First-principles data

1. ZnTe [F-43m], temperature: 300: Boltzmann equation in r2SCAN+rVV10 mean κ_lat at T = 300 K obtained by solving the phonon Boltzmann equation with r2SCAN force constants 20.55 W m⁻¹ K⁻¹, worst-direction phonon thermal conductivity k_ph at 300 K (Boltzmann transport, r2SCAN) 20.55 W m⁻¹ K⁻¹, r2SCAN Boltzmann-transport lattice thermal conductivity anisotropy (highest/lowest direction) at 300 K 1.00, mean ratio of phonon line width to phonon frequency at 300 K (DFT-BTE, r2SCAN) 1.07 %, r2SCAN BTE coherent share of κ_lat at 300 K 0.71 %; vs expt.: thermal conductivity 0.18 W/(cm K) (cubic, 300 K)
2. Ca2ScNbO6 [P21/c], temperature: 300: Boltzmann equation in r2SCAN mean κ_lat at T = 300 K obtained by solving the phonon Boltzmann equation with r2SCAN force constants 5.00 W m⁻¹ K⁻¹, r2SCAN phonon thermal conductivity κ_ph in the direction of poorest heat conduction at 300 K 4.74 W m⁻¹ K⁻¹, r2SCAN Boltzmann-transport lattice thermal conductivity anisotropy (highest/lowest direction) at 300 K 1.11, mean ratio of phonon line width to phonon frequency at 300 K (DFT-BTE, r2SCAN) 2.37 %, r2SCAN BTE coherent share of κ_lat at 300 K 14.39 %